Calculated properties

Within r2SCAN+rVV10, the band of the C-C stretch of CH bonded to two C and Hf (the higher in wavenumber of 2 such; 2 modes per cell) at the reacting site after the step O-Hf(C5H5)(NMe2)(OH)* + H2O → O-Hf(C5H5)(OH)2* + HNMe2 (earlier: HfCp(NMe2)3 binds at O-H and loses NMe2 as HNMe2, then H2O replaces the grafted group's NMe2 with OH, releasing HNMe2) on α-cristobalite SiO2(101) with 4.9 single silanols per nm² (1.6 nm² cell) (remark: such values missed their lab check in r2SCAN+rVV10; the product may have lower forms) is found to have a harmonic band position averaged over modes with intensities as weights of 1387 cm-1 and a harmonic vibrational frequency upon H-to-D isotopic substitution of 1356 cm-1.